Task: estimate the DFT (PBEsol) result for Ti2IrCo2Al (Amm2) (+1.5% biaxial strain in the (100) plane, other dimensions held).
Answer: near-Fermi-level density of states (DOS, window half-width ≈ 0.2 eV) 0.750 states/eV per atom, total energy per atom referenced to zero strain 6.759 meV per atom and mean in-plane stress (negative in compression) 5.805 GPa

Task: estimate the DFT (LDA) result for Fe2PtPd2Ni3 (Pmm2) (on the lattice of Fe2CoPd2Ni3).
Answer: near-Fermi-level density of states (DOS, window half-width ≈ 0.2 eV) 0.811 states/eV per atom, DOS spin polarization near E_F -62.01 % and largest local spin magnetic moment μ_spin 3.082 μB

Q: What does DFT (PBE) give for Mg3Ag4In (R-3m) (-0.5% biaxial strain in the (0001) plane)?
A: The near-Fermi-level density of states (DOS, window half-width ≈ 0.2 eV) is 0.252 states/eV per atom.

Task: estimate the DFT (PBE) result for Ti2HfMoSi4 (Pmm2).
Answer: near-Fermi-level density of states (DOS, window half-width ≈ 0.2 eV) 0.631 states/eV per atom

Q: What does WC give for Fe (Im-3m) (+1.6% biaxial strain in the (001) plane, other dimensions held)?
A: The near-Fermi-level density of states (DOS, window half-width ≈ 0.2 eV) is 0.936 states/eV per atom, the mean Fermi velocity ⟨v_F⟩ is 4.276 10⁵ m/s, the DOS spin polarization near E_F is 42.55 % and the largest local spin magnetic moment μ_spin is 2.078 μB.
When unstrained Fe (bcc, Im-3m) is measured, the ordered moment is 2.22 μB (for Fe, polarised neutron diffraction).

Task: estimate the DFT (PBE) result for MoSiC2 (P3m1) (-1.5% biaxial strain in the (0001) plane).
Answer: near-Fermi-level density of states (DOS, window half-width ≈ 0.2 eV) 0.427 states/eV per atom, total energy per atom referenced to zero strain 6.550 meV per atom and mean in-plane stress (negative in compression) -6.131 GPa

Q: What does revPBE+D3(BJ) give for AuBiPF (P3m1)?
A: The near-Fermi-level density of states (DOS, window half-width ≈ 0.2 eV) is 0.511 states/eV per atom and the mean Fermi velocity ⟨v_F⟩ is 5.279 10⁵ m/s.

Q: What does DFT (PBEsol) give for Ba2Hf2Se3Te3 (P-6m2) (at 2 GPa)?
A: The near-Fermi-level density of states (DOS, window half-width ≈ 0.2 eV) is 0.306 states/eV per atom.